[DFT (r2SCAN)] Ta3Si4 (tantalum silicide) [I4/mmm]: TDDFT absorption depth at 30.4 nm = 14.3 nm, TDDFT absorption depth at 58.4 nm = 23.7 nm, R(30.4 nm) from TDDFT = 0.73 %, R(58.4 nm) from TDDFT = 30.1 %
[DFT (r2SCAN)] CoOsS4 [P21/c]: TDDFT absorption depth at 30.4 nm = 41.7 nm, TDDFT absorption depth at 58.4 nm = 6.9 nm, R(30.4 nm) from TDDFT = 0.71 %, R(58.4 nm) from TDDFT = 33.2 %